Calculated properties

YCo2 in P6/mmm, #191; r2SCAN; E_f: -0.11 eV per atom
MgZnW2N4 in P-3m1; r2SCAN; Zn quadrupolar coupling constant C_Q (absolute value): 10.4 MHz; highest-frequency Zn NQR line: 3.12 MHz; principal EFG component V_zz at the W site: -5.78 ×10²¹ V/m²; η of the EFG at W: 0.00
KRhF4 in C2/c, #15; r2SCAN; volume per atom: 14.2 Å³/atom
Y4IrSeS2 in P2/m, #10; r2SCAN; Fermi-level DOS including spin-orbit effects: 0.57 per eV per atom
Hf3ZnN in C2/m; r2SCAN; plasma energy: 2.00 eV; rms Fermi velocity ⟨v_F²⟩^(1/2): 2.88 ×10⁵ m/s; ρ_0λ product: 39.6 ×10⁻¹⁶ Ω m²; lowest plasma frequency ω_p: 1.67 eV; largest principal plasma frequency: 2.30 eV; resistivity–mean free path product along the best axis: 30.4 ×10⁻¹⁶ Ω m²
C14H15N3O in P21, #4; r2SCAN + spin-orbit coupling; r2SCAN band gap with spin-orbit coupling: 3.51 eV
Ca2RhBi2 in C2/m; r2SCAN+rVV10; C44: 17.9 GPa; C55: 25.6 GPa; C66: 24.3 GPa; C15: 5.8 GPa; C25: 5.0 GPa; C35: 8.5 GPa
TaV2Te6 in C2/m, #12; r2SCAN+rVV10; C44: 25.1 GPa; C55: 14.4 GPa; C66: 29.8 GPa; C15: 2.4 GPa; C25: 4.1 GPa; C35: 9.1 GPa
CH3NdO7S in P41, #76; r2SCAN+rVV10; principal EFG component V_zz at the C site: 4.49 ×10²¹ V/m²; η of the EFG at C: 0.56; principal EFG component V_zz at the S site: 0.85 ×10²¹ V/m²; η of the EFG at S: 0.68; S quadrupolar coupling constant C_Q (absolute value): 1.43 MHz; highest-frequency S NQR line: 0.766 MHz
Zr3Mo in Imm2; r2SCAN; R at λ = 450 nm: 54 %; R at λ = 550 nm: 52 %; R at λ = 633 nm: 53 %; R at λ = 650 nm: 54 %
KGaI4 in P21/c; r2SCAN+rVV10; Ga quadrupolar coupling constant C_Q (absolute value): 3.22 MHz; highest-frequency Ga NQR line: 1.68 MHz
Sc5Sb in Cmmm, #65; r2SCAN; volume per atom: 23.5 Å³/atom
Ba2Mg5Zn4 in C2/m, #12; r2SCAN; absorptive part of the interband relative permittivity at 3 eV: 7.4; absorptive part of the interband relative permittivity at 5 eV: 2.6
Li2Ni3O6 in P-1; r2SCAN+U; effective mass of electrons at an angle of 31° to [1−11]: 1.1 mₑ; effective mass of electrons at an angle of 19° to [11−1]: 1.7 mₑ; effective mass of electrons at an angle of 12° to [011]: 2.4 mₑ
PdSnTe3 in C2/m, #12; r2SCAN+rVV10; average Pd Bader charge: -0.13 e; average Sn Bader charge: 0.75 e; average Te Bader charge: -0.21 e
NaHgReO4 in Cmcm; r2SCAN+rVV10 shifted to the HSE06 gap; energy at which direct absorption first reaches 1 per micrometre: 3.63 eV; calculated absorption onset relative to the band gap: 0.26 eV; energy at which direct absorption first reaches 10 per micrometre: 3.97 eV; direct absorption coefficient at 589 nm: 0.00 per μm; theoretical maximum power conversion efficiency of a 0.5 μm thick solar cell from direct absorption: 0.8 %